First-principles data

PBE run on MgZnO2 (P3m1), N substituting for O (next to 3 Mg and 1 Zn), 1 in 18 finished: total magnetic moment per cell = 1 μB, maximum local spin moment = 0.481 μB
LDA run on AlN, Si substituting for Al in a sheet, 1 in 16 (remark: doubtful: the moment doesn't fit the electron count, so bands are partly filled on this k-mesh) finished: total magnetic moment per cell = 0.500 μB, maximum local spin moment = 0.009 μB
PBE run on Mg2BiVO6 (Pnma), neutral vanadium vacancy, supercell of 40 atoms finished: total magnetic moment per cell = 1.002 μB, maximum local spin moment = 0.422 μB
HSE06 run on cubic rubidium cadmium trifluoride, neutral Cd vacancy, supercell of 40 atoms (remark: doubtful) finished: total magnetic moment per cell = 2 μB